Computed values

When TaSi<sub>2</sub>C<sub>3</sub> (space group I-4m2) is calculated with PET-OMAD-S (machine-learned potential), the c<sub>44</sub> is 68.25 GPa, the Poisson's ratio (Voigt–Reuss–Hill average) is 0.324, the polycrystalline longitudinal elastic wave velocity v<sub>l</sub> is 6.969 km/s, the transverse wave speed c<sub>T</sub> in a polycrystalline solid is 3.555 km/s and the Θ<sub>D</sub> (elastic) is 523.9 K.

When Pb<sub>8</sub>Se<sub>3</sub>TeS<sub>4</sub> (space group Pm) is calculated with r2SCAN meta-GGA, the average distance d<sub>avg</sub> from Te to the 6 nearest atoms is 3.153 angstrom and the average distance d<sub>avg</sub> from S to the 6 nearest atoms is 3.034 angstrom.

When the (10-10) surface of Ta2RuAl3 (space group P63/mmc) (4.4 Å film) is calculated with HSEsol+SOC, the computed energy gap is 0.00 eV.

When the Re<sub>Mn</sub> defect in SrMnP (space group P4/nmm) (1 out of 8) is calculated with DFT (PBEsol) (remark: doubtful), the net magnetic moment of the simulation cell (spin only) is 11.65 Bohr magnetons.

When ScNi<sub>2</sub>Cu<sub>4</sub> (space group I4/mmm) is calculated with r2SCAN+SOC, the average DOS within approximately ±0.4 eV of the Fermi level is 0.641 states/eV per atom.

We ran HSE06 hybrid DFT on the neutral C<sub>i</sub> defect in Au<sub>10</sub>Zn<sub>2</sub>Bi (space group P-1) (26-atom cell, μ<sub>i</sub> = μ<sub>i</sub>(pure element)) (remark: doubtful: it includes the strain energy of another functional's geometry) and found that its E<sub>f</sub> is 3.94 eV.

We ran HSE06 hybrid DFT on L12 titanium trialuminide and found that its average DOS within approximately ±0.4 eV of the Fermi level is 0.441 states/eV per atom.

We ran DFT (PBEsol) on Li2CuPS4 (space group Aem2) (remark: doubtful) and found that its electron band mass is 1.24 mₑ.

When NbRuN (space group P4/nmm) is calculated with r2SCAN meta-GGA, the cell volume per atom is 12.0 Å³ per atom.

When the As<sub>S</sub> defect in Ag<sub>3</sub>SbS<sub>2</sub>Se<sub>2</sub> (space group C2) (1 out of 8) is calculated with r2SCAN meta-GGA, the lattice parameter along the a axis is 13.22 angstrom, the length of lattice vector b is 5.898 angstrom, the unit cell dimension c is 5.921 angstrom, the average bond length at the dopant site (4 nearest neighbors) is 2.544 angstrom and the per-atom volume change ΔV/V<sub>0</sub> is 0.532 %.

When the Ga<sub>Au</sub> defect in TaRuAu (space group I4mm) (1 out of 9) is calculated with DFT (PBEsol), the ΔE<sub>sub</sub> is -0.73 eV.

When the (11-20) CsCdBiBr<sub>6</sub> surface (space group P312) (film 3.6 angstroms in thickness) is calculated with DFT (PBEsol), the valence band maximum below the vacuum level is 6.46 eV.

We ran DFT (PBEsol) on the (001) surface of FeNiSe4 (space group P21/c) (11.5 Å film) and found that its net magnetic moment μ is 0.00 μ_B/atom.

When the As<sub>Ge</sub> defect (next to 2 Ge, 2 Ni and 4 Pd) in Pd<sub>3</sub>NiGe<sub>4</sub> (space group Pm) (1 out of 16) is calculated with HSE06 hybrid DFT (remark: doubtful: it includes the strain energy of another functional's geometry), the ΔE<sub>sub</sub> is 0.30 eV.

We ran PBEsol+DMFT on dolomite-type CaCoC<sub>2</sub>O<sub>6</sub> and found that its max. long-lived d moment (PM state) is 2.871 Bohr magnetons and its largest instantaneous d-shell magnetic moment is 2.894 Bohr magnetons.

We ran DFT (PBEsol) on Pb2Si4CGe5 (space group R3) and found that its average DOS within approximately ±0.4 eV of the Fermi level is 0.318 states/eV per atom.

When Sb substituting for Sn in Sc3BSn (space group R-3m) (1 in 7) is calculated with HSE06 hybrid DFT, the computed E<sub>LUMO</sub> − E<sub>HOMO</sub> is 0.000 eV.

We ran r2SCANh on B4AsP3 (space group P-43m) and found that its strong optical absorption onset E<sub>onset</sub> at 10 μm⁻¹ is 4.152 eV, its R at 589 nm is 25.44 %, its index of refraction at 589 nm is 3.035, its 589 nm extinction coefficient is 0.009, its index of refraction at 193 nm is 5.329 and its 193 nm extinction coefficient is 2.295.

When the (110) Pd<sub>8</sub>Si<sub>2</sub>P surface (space group C2/m) (film 3.9 angstroms in thickness) is calculated with r2SCAN meta-GGA, the mean nearest-neighbour (NN) spacing is 2.324 angstrom, the film thickness (nucleus to nucleus) is 3.211 angstrom and the shortest nearest-neighbor distance is 2.296 angstrom.

We ran HSE06 hybrid DFT on Ag<sub>5</sub>Se<sub>4</sub> (space group I4/m) and found that its computed energy gap is 0.00 eV.

When the (010) surface of BaPdIn (space group C2/m) (9.5 Å film) is calculated with r2SCAN+SOC, the average DOS within approximately ±0.2 eV of the Fermi level is 0.662 states/eV per atom.

When the (100) surface of MnIr2Ni6 (space group P-1) (8.6 Å film) is calculated with r2SCAN meta-GGA (remark: not the ground state), the average DOS within approximately ±0.2 eV of the Fermi level is 0.953 states/eV per atom, the spin polarization P close to the Fermi level is -51.13 % and the largest atomic spin magnetic moment is 3.779 Bohr magnetons.

We ran HSE06+D3 on As3PSe6 (space group Cm) and found that its average distance d<sub>avg</sub> from P to the 3 nearest atoms is 2.430 angstrom and its average distance d<sub>avg</sub> from As to the 3 nearest atoms is 2.473 angstrom.

When the Zr<sub>Ta</sub> defect in TiTaMo<sub>2</sub> (space group P4/mmm) (1 out of 8) is calculated with r2SCAN+SOC, the ΔE<sub>sub</sub> is 0.77 eV.

When the (110) surface of Ti2VFe (space group P4/mmm) (8.3 Å film) is calculated with r2SCAN meta-GGA, the computed energy gap is 0.00 eV.

When the Cu<sub>Be</sub> defect (site 2 of 2) in beryllium diphosphide (BeP<sub>2</sub>) (space group C2/c) (1 out of 8) is calculated with r2SCAN meta-GGA, the lattice parameter along the a axis is 10.00 angstrom, the length of lattice vector b is 10.01 angstrom, the unit cell dimension c is 8.044 angstrom, the average bond length at the dopant site (4 nearest neighbors) is 2.229 angstrom and the per-atom volume change ΔV/V<sub>0</sub> is 1.130 %.

We ran SevenNet-l3i5 (machine-learned potential) on SrScAu<sub>2</sub>Zn<sub>2</sub> (space group C2/m) and found that its cell volume per atom is 22.3 Å³ per atom.

We ran PET-OMat-S (machine-learned potential) on Fe<sub>2</sub>Co<sub>4</sub>NiPd<sub>3</sub> (space group P1) and found that its arithmetic mean of the Voigt and Reuss shear moduli is 62.18 GPa, its Young's modulus E in the Hill approximation is 164.5 GPa, its highest Γ-point phonon frequency of the simulation cell is 262.2 cm^-1, its alloy formation enthalpy from the C2/m parent compounds FeCo<sub>2</sub>Ni<sub>2</sub> and FeCo<sub>2</sub>Pd<sub>2</sub> is 11.63 meV/atom, its Poisson's ratio (Voigt–Reuss–Hill average) is 0.323 and its polycrystalline longitudinal elastic wave velocity v<sub>l</sub> is 4.973 km/s.

We ran HSE06 hybrid DFT on the Zn<sub>Ge</sub> defect (site 1 of 2) in germanium(IV) sulfide (GeS<sub>2</sub>) (space group Fdd2) (1 out of 12) and found that its computed maximum bandgap in the neighbourhood of the Fermi energy is 2.851 eV and its computed E<sub>LUMO</sub> − E<sub>HOMO</sub> is 2.851 eV. In experiments on undoped GeS2 (amorphous), the optical gap is 3.15 eV.

We ran DSH on ZrTiPt<sub>2</sub>Si<sub>2</sub> (space group P-4m2) and found that its computed maximum bandgap in the neighbourhood of the Fermi energy is 1.544 eV and its computed E<sub>LUMO</sub> − E<sub>HOMO</sub> is 1.544 eV.

We ran HSE06 hybrid DFT on Co<sub>4</sub>PtAl<sub>5</sub> (space group P4/mmm) and found that its computed energy gap is 0.00 eV.

When CABB (Cs<sub>2</sub>AgBiBr<sub>6</sub>) (space group Fm-3m) is calculated with r2SCAN meta-GGA, the formation energy per atom is -1.42 eV atom⁻¹.